formula, space group, case, functional, result
lanthanum vanadate, "P21/c, no. 14", "temperature: 900, bands: hse06, carriers: electrons, doping: 19", strained cells' stresses (r2SCAN), longitudinal modulus used as AMSET input 162 GPa
Na5SbO5, "C2, no. 5", -, r2SCAN meta-GGA, average volume per atom 13 Å³/atom
strontium metaniobate, "P21/c, no. 14", -, r2SCAN meta-GGA, highest principal lattice thermal conductivity (LTC) at 300 K from an r2SCAN phonon BTE calculation 5.08 W m⁻¹ K⁻¹
Ca3Al3N5, "P-1, no. 2", -, G₀W₀@r2SCAN, "theoretical spin-orbit-corrected G0W0 minimum direct gap 4.43 eV; theoretical E_g,dir − E_g (G0W0+SOC) 0.12 eV"